Computed values

At the HSE06 hybrid DFT level, the (N_C + N_i) complex in 4H-CSi (remark: N_i can rearrange into a lower defect) shows a binding energy for Fermi energy at the valence band edge (isolated defects minus complex) of -0.39 eV, a binding energy for Fermi energy at mid-gap (isolated defects minus complex) of 1.06 eV, a binding energy for Fermi energy at the conduction band edge (isolated defects minus complex) of 1.54 eV and a binding energy for neutral defects (isolated defects minus complex) of 2.63 eV.
At the r2SCAN meta-GGA level, the (10-10) surface plane of CaOSZn (space group #186) (top layer half a layer of Zn2O2, then CaS, from the bulk band edges) shows an electron affinity χ of 2.12 eV.